- Cu2SiSe3 (Cmc21): r2SCAN elastic constant (C11) 118 GPa, elastic constant (C12) 53.2 GPa, elastic constant (C13) 41.0 GPa, elastic constant (C22) 116 GPa, elastic constant (C23) 42.1 GPa, elastic constant (C33) 141 GPa
- dilithium tartrate (Cc): r2SCAN+rVV10 and r2SCAN elastic constant (C44) 9.8 GPa, elastic constant (C55) 15.7 GPa, elastic constant (C66) 23.3 GPa, elastic constant (C15) 3.1 GPa, elastic constant (C25) -5.3 GPa, elastic constant (C35) 3.8 GPa
- silver(I) fluorosulfate (P21): r2SCAN elastic constant (C11) 65.5 GPa, elastic constant (C12) 41.1 GPa, elastic constant (C13) 22.4 GPa, elastic constant (C22) 61.6 GPa, elastic constant (C23) 23.2 GPa, elastic constant (C33) 27.6 GPa
- Hg3Te2Cl2 (I213): r2SCAN+rVV10 and r2SCAN elastic constant (C11) 38.2 GPa, elastic constant (C12) 18.2 GPa, elastic constant (C44) 8.2 GPa
- Ag2ZnSnS4 (I-42m): r2SCAN elastic constant (C11) 72.3 GPa, elastic constant (C12) 55.7 GPa, elastic constant (C13) 54.6 GPa, elastic constant (C33) 87.2 GPa, elastic constant (C44) 22.7 GPa, elastic constant (C66) 31.2 GPa
- NiFeGaO4 (P4122): r2SCAN+U and HSE06 elastic constant (C11) 328 GPa, elastic constant (C12) 128 GPa, elastic constant (C13) 162 GPa, elastic constant (C33) 295 GPa, elastic constant (C44) 100 GPa, elastic constant (C66) 66.8 GPa
- Cu2ZnSiSe4 (Pmn21): r2SCAN elastic constant (C11) 112 GPa, elastic constant (C12) 53.2 GPa, elastic constant (C13) 40.5 GPa, elastic constant (C22) 112 GPa, elastic constant (C23) 41.7 GPa, elastic constant (C33) 144 GPa
- Cu2CdGeTe2S2 (C2): r2SCAN elastic constant (C44) 34.5 GPa, elastic constant (C55) 22.9 GPa, elastic constant (C66) 36.9 GPa, elastic constant (C15) -10.5 GPa, elastic constant (C25) 1.6 GPa, elastic constant (C35) 7.7 GPa
- BaAl(BO3)F2 (P-62c): r2SCAN elastic constant (C11) 165 GPa, elastic constant (C12) 78.9 GPa, elastic constant (C13) 41.3 GPa, elastic constant (C33) 97.8 GPa, elastic constant (C44) 42.5 GPa
- HfTe5 (Cm): r2SCAN+rVV10 and r2SCAN elastic constant (C46) 0.6 GPa
- Gd11Y5O24 (C2): r2SCAN and HSE06 elastic constant (C44) 69.1 GPa, elastic constant (C55) 50.7 GPa, elastic constant (C66) 67.7 GPa, elastic constant (C15) 0.0 GPa, elastic constant (C25) 0.0 GPa, elastic constant (C35) 0.0 GPa
- Mg2CdZn2Se5 (Imm2): r2SCAN+rVV10 and r2SCAN elastic constant (C11) 90.7 GPa, elastic constant (C12) 31.0 GPa, elastic constant (C13) 49.3 GPa, elastic constant (C22) 91.0 GPa, elastic constant (C23) 50.1 GPa, elastic constant (C33) 76.0 GPa
- C5A3 (C5A3): r2SCAN elastic constant (C44) 56.8 GPa, elastic constant (C55) 25.2 GPa, elastic constant (C66) 47.3 GPa
- Ag2BeSiSe4 (I-4): r2SCAN elastic constant (C11) 88.0 GPa, elastic constant (C12) 53.3 GPa, elastic constant (C13) 52.9 GPa, elastic constant (C33) 71.0 GPa, elastic constant (C44) 19.5 GPa, elastic constant (C66) 30.7 GPa
- MgHgSe2 (Cm): r2SCAN+rVV10 and r2SCAN elastic constant (C46) 5.2 GPa
- Ag3PdF7 (Cm): r2SCAN elastic constant (C46) -5.2 GPa
- Cu2Al2SeS3 (C2): r2SCAN elastic constant (C11) 134 GPa, elastic constant (C12) 69.6 GPa, elastic constant (C13) 51.7 GPa, elastic constant (C22) 114 GPa, elastic constant (C23) 67.0 GPa, elastic constant (C33) 132 GPa
- CdZn4Se5 (P3m1): r2SCAN elastic constant (C11) 94.8 GPa, elastic constant (C12) 46.1 GPa, elastic constant (C13) 37.4 GPa, elastic constant (C33) 120 GPa, elastic constant (C44) 20.5 GPa, elastic constant (C14) 0.0 GPa
- Be2SnGeAs4 (I-4): r2SCAN elastic constant (C16) 0.2 GPa
- vanadyl molybdate (Cm): r2SCAN+U+rVV10 and HSE06 elastic constant (C46) 1.0 GPa
- gallium(III) nitride: r2SCAN elastic constant (C11) 364 GPa, elastic constant (C12) 133 GPa, elastic constant (C13) 95.5 GPa, elastic constant (C33) 401 GPa, elastic constant (C44) 98.0 GPa [lab value: C11 = 390 GPa (wurtzite, single crystal, bulk), C12 = 145 GPa (wurtzite), C13 = 106 GPa (wurtzite), C33 = 390 GPa (wurtzite, 298 K), C44 = 105 GPa (298 K)]
- SrAu2SnS4 (I222): r2SCAN+rVV10 and r2SCAN elastic constant (C11) 76.0 GPa, elastic constant (C12) 17.7 GPa, elastic constant (C13) 32.6 GPa, elastic constant (C22) 56.5 GPa, elastic constant (C23) 21.8 GPa, elastic constant (C33) 36.1 GPa
- Al10Ge2O19 (Cmc21): r2SCAN elastic constant (C11) 334 GPa, elastic constant (C12) 103 GPa, elastic constant (C13) 142 GPa, elastic constant (C22) 233 GPa, elastic constant (C23) 83.6 GPa, elastic constant (C33) 238 GPa
- LiZn(CO3)(OH) (Pmn21): r2SCAN elastic constant (C11) 78.8 GPa, elastic constant (C12) 29.8 GPa, elastic constant (C13) 35.8 GPa, elastic constant (C22) 134 GPa, elastic constant (C23) 55.9 GPa, elastic constant (C33) 120 GPa
- YSc3(BO3)4 (R32): r2SCAN elastic constant (C11) 318 GPa, elastic constant (C12) 152 GPa, elastic constant (C13) 105 GPa, elastic constant (C33) 198 GPa, elastic constant (C44) 42.9 GPa, elastic constant (C14) 32.6 GPa
- Mg3FeSi2O8 (Pmc21): r2SCAN+U and HSE06 elastic constant (C44) 75.2 GPa, elastic constant (C55) 52.5 GPa, elastic constant (C66) 76.1 GPa
- FeTiTe (F-43m): r2SCAN elastic constant (C11) 302 GPa, elastic constant (C12) 85.6 GPa, elastic constant (C44) 69.6 GPa
- CaAlO(BO3) (Ccc2): r2SCAN elastic constant (C11) 119 GPa, elastic constant (C12) 85.4 GPa, elastic constant (C13) 62.7 GPa, elastic constant (C22) 130 GPa, elastic constant (C23) 56.6 GPa, elastic constant (C33) 196 GPa
- MgBeS2 (Cm): r2SCAN elastic constant (C11) 137 GPa, elastic constant (C12) 32.9 GPa, elastic constant (C13) 57.0 GPa, elastic constant (C22) 129 GPa, elastic constant (C23) 50.8 GPa, elastic constant (C33) 132 GPa
- Al4SbAs3 (P-43m): r2SCAN+rVV10 and r2SCAN elastic constant (C11) 108 GPa, elastic constant (C12) 52.7 GPa, elastic constant (C44) 52.6 GPa
- Mg3Al14O24 (Cm): r2SCAN elastic constant (C11) 384 GPa, elastic constant (C12) 90.5 GPa, elastic constant (C13) 116 GPa, elastic constant (C22) 396 GPa, elastic constant (C23) 137 GPa, elastic constant (C33) 346 GPa
- CuInGeSe4 (I-4): r2SCAN+rVV10 and r2SCAN elastic constant (C11) 58.5 GPa, elastic constant (C12) 23.4 GPa, elastic constant (C13) 35.8 GPa, elastic constant (C33) 57.6 GPa, elastic constant (C44) 31.6 GPa, elastic constant (C66) 22.6 GPa